DFT results

Compound	Space group	System	Theory	Remark	Result	experiment
MgScNO	Pmma, no. 51	-	DFT-PBEsol	without LO-TO splitting	maximum zone-center phonon frequency (no LO-TO splitting) 573 1/cm	-
KGaSi	P-6m2	-	GAM	-	lowest zone-center optical phonon frequency (negative if imaginary) 91.38 1/cm	-
BaPbCdO2Cl2	Cm, no. 8	in the unit cell of SrPbCdO2Cl2	DFT (r2SCAN)	-	static k value 11	-
D019 Mn3Ge	-	+2.4% biaxial strain parallel to (0001), zero out-of-plane strain	r2SCAN+rVV10	-	electronic DOS in a window of about ±0.2 eV centered on the Fermi energy 0.757 states/eV per atom; spin polarization around the Fermi energy -42.80 %; maximum site-projected spin moment 3.660 μB	unstrained Mn3Ge (hexagonal, P63/mmc): ordered moment = 2 μB (for Mn, neutron diffraction)